Computed values

crystal; case; method; distance from the Ni centre to the nearest ligand O atom [angstrom]; maximum centre-to-ligand Ni–O distance [angstrom]; O-Ni-O bond angle (min.) [degrees]; largest O–Ni–O bond angle [degrees]
gaseous Ni(OH)(hfac); name: (hexafluoroacetylacetonato)(hydroxo)nickel; ωB97X-D3(BJ); 1.745; 1.975; 93; 158